{"compound": "p(2×2) asymmetric-dimer model of clean Si(100)", "system": "one impact of a neutral 15 eV Ar atom, incident along the normal, aimed at a point 0.1 Å from the middle of the widest gap between the top atoms, on a line that passes 2.00 Å from Si 1.4 Å below the top and 0.10 Å from Si 2.7 Å below the top, slab at 0 K, at the moment of the greatest force on the projectile", "method": "PBEsol on r2SCAN geometries", "remark": "not checked against measurements; one trajectory, not a mean", "potential energy referenced to the undisturbed surface and a distant projectile [eV]": 8.46}